{"compound": "Sn₂SiGeO₈", "space_group": "Immm", "system": "+1% biaxial strain in the (001) plane", "method": "DFT (PBE)", "longest center-to-vertex distance in the Ge coordination polyhedron [angstrom]": 2.001, "strain perpendicular to the (001) plane [%]": -0.225}